First-principles data

Rb2Si4O9 (P63/m), (11-22) slab by r²SCAN (remark: perhaps lowered by a distortion) => γ_surf 1.39 J m⁻²
GaRa3N3 (Pnma), neutral vacancy on the N sublattice by r²SCAN (remark: unsure) => total magnetic moment change ΔM upon vacancy formation 0.00 μ_B
Mg3AsN (Imma) by r²SCAN => mean atomic volume 14.9 A^3/atom
Ge3SeS2 (Pnma) by r2SCAN+rVV10 => crystallographic density Dx 4.52 g/cm³, atomization energy per atom 3.77 eV/atom